| Crystal | Symmetry | Case | Method | Result |
|---|---|---|---|---|
| MgTa6Se3 | I4/mmm | - | r2SCAN+rVV10 | density 11.58 g/cm³; energy above competing phases 124 meV/atom; cohesive energy 6.50 eV/atom; states at Fermi level 0.56 per eV per atom |
| InAlSb2(120) surface | Pna21 | - | r2SCAN+rVV10 | surface energy 0.57 J/m2 |
| TaSi4N7 | F-43m | interstitial He | r2SCAN | binding energy of one added He atom -0.10 eV; volume that one added He atom takes up 0.3 Å³; change of the cell's net moment with one He atom added 0.00 μB |
| CoBeB | Pnma | - | r2SCAN | density 5.88 g/cm³; energy above competing phases 34 meV/atom; cohesive energy 5.13 eV/atom; states at Fermi level 0.31 per eV per atom |
| AlSnTaO6 | P42nm | - | r2SCAN | density 7.18 g/cm³; energy above competing phases 37 meV/atom; cohesive energy 6.26 eV/atom |
| Sr3TaF11 | Cmcm | - | r2SCAN+rVV10 | theoretical band gap 6.71 eV |
| post-perovskite CaRhO3 | - | - | r2SCAN | density 5.72 g/cm³; energy above competing phases -24 meV/atom; cohesive energy 5.13 eV/atom; states at Fermi level 0.29 per eV per atom |
| α-tungsten carbide(10-10) surface | - | - | RPBE | adsorption energy of H by RPBE -1.32 eV |